Simulation summary

Compound; Space group; Case; Functional; Remark; Volume [Å³ per atom]
In7Te; Fm-3m, cubic; -0.75% uniaxial strain along [110]; GGA-PBEsol; doubtful: the k-mesh, or the interpolation on it, may be too coarse; 27
La3Au2Pb4; C2/m; -; HSEsol; -; 28